r²SCAN on HSE06 geometries predicts that Ga on Si's site in β-Si3N4 (P63/m) (charge 0, spin 1/2, about Cs symmetry, nucleus: N with 3 Si at 1.74 to 1.76 Å, 2.82 Å from the atom with the most spin, mean of 2 alike) (remark: in a test radical the isotropic part was over 25% off the all-electron value) has an isotropic part of the nitrogen-14 hyperfine tensor of 8.86 MHz and a ¹⁴N dipolar HFCC A_dip (A∥ = A_iso + 2A_dip) of 6.14 MHz.